First-principles data

optB88-vdW gives Ga$_{4}$N$_{2}$PAs in P3m1, no. 156 (P3m1 ordering, 10% unlike pairs) an electronic DOS in a window of about ±0.4 eV centered on the Fermi energy of 0.072 states/eV per atom.
PET-OMat-S (machine-learned potential) gives AuAg$_{2}$Se$_{2}$ in C2/m, no. 12 (remark: doubtful: it relaxed to a cell whose proportions differ from the given one's by over 8%) an enthalpy of formation of -0.05 eV/atom.
WC gives Sn$_{5}$C$_{2}$Ge$_{3}$ in R3m, no. 160 an electronic DOS in a window of about ±0.2 eV centered on the Fermi energy of 0.167 states/eV per atom.
rMS-RPBEl gives AuPb in P2$_{1}$/m, no. 11 a volume of 24.0 Å^3/atom.